Task: estimate the DFT-r2SCAN result for WMo₅ (C2/m).
Answer: real part of the relative permittivity at 633 nm 3.5 and imaginary relative permittivity (2nk) at 633 nm 31

Q: What does DFT-HSE06 give for ordered Cu₂Br₀.₅Cl₂.₅ (Pmmn)?
A: The largest absolute integrated magnetization in any Cu atomic sphere is 0.56 μ_B and the largest absolute integrated magnetization in any Cl atomic sphere is 0.12 μ_B.

Q: What does r²SCAN+SOC give for Y₂Cr₂Ge₂C (C2/m)?
A: The magnetic anisotropy constant K is 0.074 MJ/m³ and the MAE is 0.028 meV per magnetic atom.

Q: What does r²SCAN+rVV10 give for Nb₂PdSe₂S₄ (C2/m)?
A: The interband imaginary permittivity ε″ at 0.5 eV is 13, the interband imaginary permittivity ε″ at 0.75 eV is 7.0, the interband imaginary permittivity ε″ at 1 eV is 5.8, the interband imaginary permittivity ε″ at 1.25 eV is 5.7, the interband imaginary permittivity ε″ at 1.5 eV is 7.0 and the interband imaginary permittivity ε″ at 2 eV is 8.2.

Q: What does DFT-r2SCAN give for Ag₂AuSb (P4/mmm)?
A: The elastic shear modulus is 16.6 GPa, the tensile modulus is 47.0 GPa, the Poisson's ratio (μ) is 0.42, the density is 11.5 g/cm^3, the bulk modulus under hydrostatic loading is 97.6 GPa and the A^U is 0.34.

Task: estimate the r²SCAN+rVV10 result for InHfTe2 (P-3m1).
Answer: distance between the nearest hafnium and tellurium atoms 2.88 angstrom and distance between the nearest indium and tellurium atoms 3.46 angstrom

Q: What does DFT-r2SCAN give for Au₄Ga (Cmmm)?
A: The PDOS(EF) of gold 5d orbitals per eV per atom of Au is 0.11, the PDOS(EF) of gallium 4s orbitals per eV per atom of Ga is 0.090 and the PDOS(EF) of gallium 4p orbitals per eV per atom of Ga is 0.43.

Q: What does DFT-r2SCAN give for Tl2AgTeO6 (R3)?
A: The distance between the nearest tellurium and oxygen atoms is 1.95 angstrom, the distance between the nearest thallium and oxygen atoms is 2.23 angstrom and the distance between the nearest silver and oxygen atoms is 2.34 angstrom.

Q: What does r²SCAN+rVV10 give for Cu2GaSnTe4 (I-42m)?
A: The absorption cross section per particle volume (C_abs/V) for a small sphere immersed in water, 400 to 700 nm is 9.2 μm²/μm³ and the absorption cross section per particle volume (C_abs/V) for a small sphere immersed in water, 700 to 1350 nm is 4.9 μm²/μm³.

Task: estimate the DFT-r2SCAN result for Rh4Zn3Ga (I4/mmm).
Answer: CIELAB lightness L* 75, CIELAB a* (+ red, − green) -2, color parameter b* -2 and C* value in CIELAB color space 3

Task: estimate the DFT-r2SCAN result for Ca₂Pd₄AuAs₃ (P-4m2).
Answer: bandgap calculated with spin–orbit coupling (SOC) 0.00 eV

Task: estimate the r²SCAN+rVV10 result for TiC₂N₆H₁₂F₆ (C2/m).
Answer: ΔHf -1.23 eV atom⁻¹